Relaxed structures from a DFT study of Ge on C's site at the 90° Shockley partial in C (Fd-3m)

They can include metastable forms and reference structures, such as a clean host or a free molecule. Learned potentials proposed many of the starting structures, and made any amorphous part.

The defect in the dipole's cell (C575Ge), relaxed in r2SCAN:
576
Lattice="12.3639 -12.4029 0.0097 13.8274 12.4029 -0.0127 0 0 10.0687" pbc="T T T"
C 12.927 -10.568 0.014
C 14.338 -10.037 0.016
C 9.914 -8.52 0.012
C 14.277 -8.495 0.012
C 11.364 -7.991 0.012
C 15.699 -7.965 0.008
C 6.92 -6.462 0.013
C 11.34 -6.439 0.009
C 15.684 -6.442 0.007
C 8.395 -5.926 0.004
C 12.799 -5.925 0.009
C 12.818 -4.38 0.008
C 17.133 -4.43 0.005
C 18.567 -3.958 0.015
C 14.284 -3.874 0.007
C 5.402 -3.847 0.004
C 9.897 -3.842 0.006
C 18.601 -2.451 0.018
C 9.959 -2.288 0.008
C 14.353 -2.331 0.006
C 2.363 -1.814 0.015
C 11.476 -1.79 0.007
C 2.2 -0.246 0.032
C 11.627 -0.245 0.018
C 0.715 0.265 0.013
C 4.982 0.316 0.046
C 13.113 0.259 0.005
C 13.252 1.805 0.007
C 22.377 1.767 0.003
C 4.835 1.891 0.006
C 8.998 1.928 0.018
C 19.244 2.239 0.027
C 14.742 2.313 0.004
C 23.815 2.334 0.002
C 10.431 2.376 0.006
C 19.263 3.821 0.015
C 10.487 3.9 0.004
C 14.816 3.859 0.004
C 11.933 4.394 0.003
C 16.3 4.367 0.005
C 20.757 4.352 0.007
C 7.638 5.944 -0.004
C 11.956 5.926 0.001
C 16.318 5.924 0.002
C 9.081 6.432 0.008
C 13.401 6.441 0
C 17.788 6.447 0.004
C 9.078 7.939 0.016
C 13.384 7.982 -0.003
C 17.768 8.011 -0.002
C 10.503 8.462 -0.007
C 14.822 8.506 -0.002
C 14.76 10.053 -0.004
C 20.031 -2.101 0.053
C 8.776 0.446 0.174
Ge 20.399 -0.37 0.393
C 7.274 0.457 0.842
C 6.947 1.943 1.138
C 7.662 -3.813 1.234
C 7.674 -2.233 1.204
C 9.263 -1.74 1.25
C 22.068 -0.432 1.183
C 15.285 0.24 1.246
C 24.756 0.247 1.248
C 8.327 2.474 1.248
C 5.481 4.455 1.23
C 12.595 10.035 1.25
C 10.756 -10.585 1.269
C 12.179 -10.05 1.272
C 12.11 -8.504 1.27
C 16.425 -8.472 1.261
C 9.15 -8.025 1.271
C 13.545 -7.982 1.269
C 9.129 -6.449 1.266
C 13.524 -6.441 1.268
C 17.839 -6.444 1.254
C 19.283 -5.962 1.265
C 6.179 -5.936 1.271
C 10.603 -5.925 1.268
C 14.969 -5.928 1.266
C 19.286 -4.465 1.277
C 10.618 -4.365 1.267
C 14.988 -4.394 1.266
C 6.17 -4.346 1.26
C 20.725 -3.983 1.318
C 12.102 -3.861 1.268
C 16.438 -3.9 1.265
C 20.721 -2.49 1.337
C 16.497 -2.361 1.264
C 3.132 -2.32 1.274
C 12.169 -2.315 1.269
C 22.142 -1.951 1.27
C 17.946 -1.889 1.273
C 4.591 -1.761 1.283
C 13.658 -1.809 1.264
C 13.792 -0.264 1.258
C 18.046 -0.309 1.278
C 4.439 -0.199 1.343
C 9.516 -0.191 1.312
C 2.896 0.293 1.303
C 10.972 0.281 1.284
C 11.101 1.831 1.269
C 15.442 1.785 1.258
C 2.715 1.855 1.268
C 21.544 2.22 1.279
C 12.565 2.329 1.266
C 16.969 2.281 1.263
C 4.102 2.402 1.259
C 17.028 3.84 1.263
C 21.494 3.82 1.265
C 12.636 3.871 1.263
C 8.347 3.958 1.257
C 18.525 4.349 1.277
C 9.786 4.423 1.262
C 14.102 4.38 1.262
C 9.801 5.933 1.266
C 14.125 5.925 1.26
C 18.531 5.929 1.265
C 11.238 6.439 1.26
C 15.585 6.443 1.26
C 11.226 7.965 1.259
C 15.566 7.996 1.258
C 12.651 8.493 1.255
C 17.021 8.529 1.258
C 14.007 10.568 1.253
C 13.864 12.139 1.253
C 19.852 1.743 1.374
C 19.405 0.258 1.673
C 7.371 -0.159 2.316
C 6.207 2.469 2.435
C 12.93 -10.567 2.531
C 14.34 -10.035 2.533
C 9.911 -8.525 2.528
C 14.278 -8.494 2.528
C 11.363 -7.993 2.527
C 15.701 -7.969 2.524
C 6.919 -6.46 2.529
C 11.339 -6.441 2.526
C 15.686 -6.444 2.523
C 8.392 -5.922 2.522
C 12.798 -5.927 2.526
C 17.122 -5.941 2.518
C 12.817 -4.382 2.525
C 17.134 -4.43 2.523
C 8.396 -4.338 2.512
C 18.573 -3.964 2.528
C 14.28 -3.876 2.524
C 5.433 -3.817 2.524
C 9.891 -3.836 2.526
C 18.586 -2.476 2.54
C 22.836 -2.418 2.53
C 9.943 -2.278 2.531
C 14.346 -2.335 2.523
C 5.392 -2.219 2.515
C 2.355 -1.816 2.528
C 11.469 -1.787 2.532
C 15.806 -1.839 2.522
C 7.021 -1.698 2.451
C 15.913 -0.287 2.52
C 24.075 -0.287 2.506
C 2.195 -0.246 2.538
C 11.62 -0.244 2.547
C 17.348 0.184 2.51
C 22.57 0.199 2.472
C 0.72 0.265 2.522
C 13.113 0.261 2.532
C 13.253 1.806 2.524
C 22.355 1.764 2.51
C 4.81 1.941 2.525
C 8.966 1.877 2.516
C 14.742 2.313 2.521
C 23.808 2.326 2.512
C 10.416 2.352 2.524
C 10.478 3.889 2.521
C 14.816 3.861 2.52
C 6.203 3.964 2.472
C 11.93 4.388 2.52
C 16.301 4.369 2.521
C 20.756 4.355 2.53
C 7.633 4.451 2.508
C 7.639 5.95 2.519
C 11.954 5.922 2.519
C 16.32 5.929 2.518
C 9.084 6.431 2.531
C 13.4 6.438 2.517
C 17.795 6.455 2.521
C 9.081 7.933 2.545
C 13.383 7.98 2.515
C 17.778 8.029 2.515
C 10.505 8.46 2.526
C 14.82 8.505 2.514
C 14.756 10.051 2.512
C 11.86 10.544 2.512
C 8.823 0.317 2.553
C 17.629 1.753 2.555
C 19.231 2.286 2.608
C 19.254 3.842 2.566
C 19.96 -1.933 2.65
C 5.032 0.445 2.697
C 19.592 -0.43 3.01
C 6.522 0.453 3.376
C 18.101 -0.451 3.65
C 21.957 -0.319 3.738
C 6.851 1.932 3.67
C 10.751 -10.588 3.784
C 12.178 -10.052 3.788
C 12.108 -8.505 3.787
C 16.424 -8.465 3.787
C 9.161 -8.006 3.787
C 13.544 -7.983 3.787
C 9.137 -6.441 3.782
C 13.523 -6.442 3.785
C 17.843 -6.44 3.773
C 19.285 -5.951 3.786
C 6.178 -5.936 3.787
C 10.606 -5.921 3.784
C 14.967 -5.93 3.783
C 10.62 -4.365 3.783
C 14.985 -4.4 3.783
C 19.291 -4.448 3.794
C 6.17 -4.348 3.78
C 20.725 -3.959 3.813
C 12.103 -3.861 3.784
C 16.43 -3.908 3.782
C 7.658 -3.814 3.77
C 16.478 -2.385 3.784
C 20.714 -2.449 3.844
C 3.122 -2.329 3.781
C 12.172 -2.316 3.786
C 7.667 -2.23 3.752
C 17.907 -1.938 3.776
C 22.094 -1.895 3.775
C 4.56 -1.762 3.779
C 13.658 -1.809 3.783
C 9.224 -1.741 3.809
C 13.789 -0.262 3.788
C 4.291 -0.192 3.84
C 15.264 0.242 3.78
C 24.761 0.246 3.762
C 2.847 0.287 3.806
C 10.922 0.288 3.819
C 11.092 1.83 3.788
C 15.428 1.791 3.786
C 2.711 1.859 3.786
C 12.562 2.327 3.782
C 16.943 2.296 3.788
C 21.591 2.298 3.794
C 4.103 2.418 3.785
C 8.292 2.392 3.758
C 8.33 3.92 3.766
C 12.635 3.87 3.78
C 17.018 3.851 3.786
C 21.527 3.853 3.783
C 9.777 4.404 3.778
C 14.101 4.379 3.779
C 18.517 4.367 3.799
C 5.485 4.454 3.751
C 9.796 5.922 3.783
C 14.125 5.924 3.776
C 18.527 5.937 3.786
C 11.237 6.43 3.778
C 15.584 6.442 3.777
C 11.228 7.954 3.776
C 15.565 7.993 3.773
C 12.652 8.489 3.773
C 17.017 8.525 3.773
C 12.598 10.033 3.769
C 14.011 10.567 3.771
C 13.874 12.139 3.766
C 9.369 -0.195 3.858
C 20.129 1.743 3.866
C 20.493 0.19 4.002
C 6.43 -0.178 4.83
C 12.93 -10.568 5.049
C 9.913 -8.522 5.046
C 14.279 -8.493 5.046
C 11.364 -7.991 5.046
C 15.702 -7.961 5.043
C 6.92 -6.459 5.047
C 11.34 -6.44 5.044
C 15.688 -6.436 5.041
C 8.394 -5.925 5.038
C 12.798 -5.925 5.044
C 17.129 -5.931 5.035
C 12.817 -4.381 5.043
C 17.144 -4.412 5.04
C 8.401 -4.348 5.028
C 14.282 -3.875 5.042
C 5.402 -3.846 5.038
C 9.896 -3.842 5.04
C 22.828 -2.422 5.03
C 5.344 -2.291 5.028
C 9.959 -2.288 5.043
C 14.348 -2.331 5.041
C 2.364 -1.814 5.05
C 11.475 -1.79 5.043
C 15.816 -1.836 5.035
C 6.798 -1.724 4.962
C 15.973 -0.29 5.009
C 24.097 -0.289 5.012
C 17.515 0.191 4.97
C 22.645 0.189 4.979
C 13.107 0.259 5.042
C 17.682 1.743 5.014
C 13.249 1.806 5.043
C 22.375 1.764 5.039
C 4.835 1.892 5.04
C 14.737 2.315 5.041
C 23.814 2.33 5.037
C 6.209 2.449 4.967
C 10.431 2.375 5.041
C 10.487 3.898 5.038
C 14.813 3.861 5.04
C 6.199 3.954 5
C 7.632 4.442 5.022
C 11.934 4.393 5.038
C 16.297 4.37 5.041
C 20.756 4.355 5.041
C 7.639 5.944 5.029
C 11.957 5.924 5.036
C 16.316 5.926 5.038
C 9.081 6.433 5.041
C 13.402 6.44 5.035
C 17.786 6.452 5.04
C 13.386 7.981 5.032
C 17.767 8.014 5.034
C 10.503 8.461 5.029
C 14.823 8.506 5.033
C 14.761 10.052 5.032
C 11.859 10.541 5.022
C 14.34 -10.036 5.051
C 18.592 -3.928 5.05
C 18.626 -2.4 5.059
C 20.074 -1.934 5.14
C 2.203 -0.246 5.067
C 11.625 -0.245 5.054
C 0.721 0.265 5.05
C 4.983 0.317 5.08
C 8.998 1.928 5.052
C 19.254 2.24 5.067
C 19.262 3.825 5.051
C 9.076 7.944 5.052
C 8.776 0.446 5.208
C 20.403 -0.448 5.434
C 7.274 0.457 5.877
C 21.907 -0.445 6.122
C 7.675 -2.232 6.238
C 6.947 1.943 6.173
C 10.759 -10.586 6.3
C 12.182 -10.05 6.305
C 12.111 -8.504 6.304
C 16.426 -8.471 6.295
C 9.15 -8.024 6.303
C 13.546 -7.981 6.303
C 9.13 -6.448 6.3
C 13.525 -6.44 6.301
C 17.841 -6.442 6.287
C 19.285 -5.96 6.296
C 6.179 -5.934 6.305
C 10.603 -5.925 6.302
C 14.97 -5.926 6.3
C 19.29 -4.461 6.305
C 10.617 -4.365 6.302
C 14.989 -4.393 6.299
C 6.17 -4.345 6.294
C 20.723 -3.974 6.337
C 12.101 -3.861 6.302
C 16.44 -3.896 6.297
C 7.662 -3.813 6.269
C 16.498 -2.359 6.295
C 3.132 -2.32 6.309
C 12.168 -2.314 6.304
C 17.946 -1.884 6.298
C 22.119 -1.945 6.289
C 4.592 -1.761 6.317
C 13.657 -1.809 6.3
C 9.263 -1.74 6.285
C 13.792 -0.264 6.295
C 18.076 -0.321 6.256
C 9.515 -0.191 6.347
C 15.286 0.241 6.28
C 24.756 0.245 6.275
C 2.899 0.293 6.338
C 10.971 0.281 6.319
C 11.101 1.83 6.305
C 15.442 1.785 6.292
C 2.717 1.855 6.302
C 21.544 2.221 6.3
C 12.564 2.329 6.302
C 16.972 2.28 6.293
C 4.103 2.403 6.293
C 8.328 2.473 6.282
C 17.028 3.84 6.296
C 21.495 3.822 6.295
C 12.636 3.871 6.298
C 8.347 3.957 6.29
C 9.786 4.421 6.294
C 14.101 4.38 6.297
C 18.525 4.352 6.307
C 5.482 4.457 6.264
C 9.802 5.93 6.297
C 14.125 5.925 6.295
C 18.531 5.931 6.298
C 11.238 6.438 6.294
C 15.585 6.443 6.295
C 11.226 7.964 6.292
C 15.567 7.996 6.293
C 12.651 8.491 6.289
C 17.021 8.53 6.293
C 12.594 10.031 6.283
C 14.007 10.566 6.286
C 13.865 12.138 6.284
C 20.72 -2.477 6.371
C 4.44 -0.199 6.377
C 19.893 1.704 6.357
C 19.524 0.153 6.464
C 7.371 -0.159 7.351
C 8.396 -4.338 7.546
C 5.392 -2.219 7.55
C 7.021 -1.698 7.486
C 15.941 -0.285 7.541
C 24.061 -0.292 7.504
C 17.4 0.187 7.511
C 22.542 0.201 7.459
C 22.358 1.769 7.527
C 23.81 2.326 7.539
C 6.207 2.468 7.469
C 6.203 3.963 7.505
C 7.633 4.45 7.541
C 13.383 7.98 7.549
C 17.779 8.028 7.55
C 14.821 8.504 7.549
C 14.757 10.05 7.545
C 11.856 10.545 7.537
C 12.931 -10.567 7.563
C 14.34 -10.034 7.567
C 9.912 -8.523 7.559
C 14.279 -8.494 7.562
C 11.364 -7.993 7.561
C 15.701 -7.969 7.558
C 6.92 -6.46 7.561
C 11.34 -6.441 7.56
C 15.686 -6.444 7.557
C 8.393 -5.921 7.555
C 12.798 -5.926 7.56
C 17.122 -5.942 7.55
C 12.818 -4.381 7.559
C 17.134 -4.431 7.554
C 18.574 -3.968 7.555
C 14.282 -3.875 7.557
C 5.434 -3.817 7.558
C 9.891 -3.836 7.561
C 18.592 -2.481 7.561
C 22.828 -2.408 7.555
C 9.943 -2.278 7.566
C 14.35 -2.332 7.556
C 2.355 -1.816 7.562
C 11.47 -1.787 7.567
C 15.813 -1.836 7.552
C 2.196 -0.246 7.57
C 11.621 -0.244 7.582
C 0.722 0.265 7.552
C 8.822 0.317 7.588
C 13.116 0.261 7.568
C 17.654 1.743 7.572
C 13.255 1.806 7.559
C 4.81 1.941 7.559
C 8.966 1.877 7.551
C 14.746 2.312 7.555
C 19.249 2.263 7.597
C 10.416 2.352 7.559
C 19.258 3.829 7.576
C 10.478 3.889 7.555
C 14.817 3.86 7.554
C 11.93 4.388 7.555
C 16.303 4.367 7.555
C 20.758 4.356 7.557
C 7.639 5.948 7.55
C 11.953 5.922 7.553
C 16.321 5.928 7.553
C 9.085 6.426 7.556
C 13.4 6.438 7.552
C 17.795 6.453 7.555
C 9.082 7.925 7.565
C 10.502 8.463 7.553
C 19.978 -1.954 7.654
C 5.032 0.445 7.732
C 19.654 -0.456 7.891
C 6.522 0.453 8.41
C 18.148 -0.456 8.642
C 21.975 -0.301 8.731
C 6.85 1.932 8.704
C 10.75 -10.587 8.812
C 12.177 -10.051 8.82
C 12.108 -8.505 8.82
C 16.423 -8.467 8.821
C 9.163 -8.002 8.82
C 13.544 -7.983 8.82
C 9.139 -6.44 8.816
C 13.523 -6.442 8.819
C 17.841 -6.445 8.806
C 19.283 -5.958 8.817
C 6.179 -5.938 8.821
C 10.607 -5.92 8.818
C 14.966 -5.931 8.816
C 19.286 -4.46 8.822
C 10.621 -4.364 8.817
C 14.986 -4.4 8.816
C 6.17 -4.35 8.814
C 20.731 -3.986 8.827
C 12.104 -3.86 8.818
C 16.431 -3.91 8.813
C 7.658 -3.815 8.804
C 16.486 -2.383 8.811
C 3.122 -2.329 8.815
C 12.174 -2.315 8.82
C 7.667 -2.23 8.786
C 17.921 -1.942 8.796
C 22.086 -1.898 8.802
C 4.559 -1.762 8.813
C 13.663 -1.809 8.816
C 9.224 -1.741 8.844
C 13.8 -0.263 8.819
C 15.287 0.242 8.807
C 24.758 0.248 8.777
C 2.846 0.286 8.84
C 20.523 0.284 8.783
C 11.092 1.831 8.823
C 15.439 1.788 8.816
C 20.133 1.773 8.822
C 2.71 1.858 8.82
C 12.564 2.327 8.817
C 16.957 2.289 8.814
C 21.598 2.314 8.812
C 4.102 2.417 8.82
C 8.292 2.393 8.793
C 17.024 3.844 8.816
C 8.33 3.921 8.8
C 12.636 3.87 8.814
C 21.533 3.86 8.814
C 9.776 4.405 8.812
C 14.102 4.379 8.813
C 18.521 4.355 8.825
C 5.484 4.451 8.784
C 9.795 5.923 8.815
C 14.125 5.924 8.811
C 18.53 5.93 8.816
C 11.236 6.432 8.81
C 15.585 6.441 8.811
C 11.226 7.958 8.808
C 15.565 7.993 8.807
C 12.651 8.491 8.805
C 17.017 8.524 8.807
C 12.597 10.035 8.799
C 14.01 10.568 8.801
C 13.872 12.139 8.789
C 20.713 -2.496 8.851
C 4.29 -0.192 8.874
C 9.369 -0.195 8.892
C 10.923 0.288 8.853
C 6.43 -0.178 9.864
C 6.797 -1.724 9.997
C 15.989 -0.292 10.042
C 24.117 -0.282 10.031
C 17.543 0.197 10.013
C 22.686 0.196 10.01
C 17.69 1.743 10.048
C 6.208 2.449 10.001
C 6.198 3.954 10.034
C 17.121 -5.941 10.069
C 8.401 -4.348 10.062
C 22.831 -2.418 10.064
C 5.344 -2.292 10.062
C 15.825 -1.836 10.068
C 7.632 4.442 10.057
C 11.863 10.545 10.051
